Calculated properties

Within HSE06 on r²SCAN geometries, an O atom (bonded to 3 In; 3.80 Å from the defect) at interstitial H (charge -1; as a hydroxyl; nearest metals Zn at 2.4 Å, Ga at 2.6 Å, In at 2.6 Å, In at 2.7 Å and Ga at 2.9 Å) in reduced-density amorphous InGaZnO₄ (ρ = 5.24 g cm⁻³) (remark: such values missed their lab check; a learned potential made the glass; metals trap two of the electrons, and in HSE06 such forms are almost never as stable as charge +1) is found to have a NQCC C_Q for ¹⁷O of -3.16 MHz.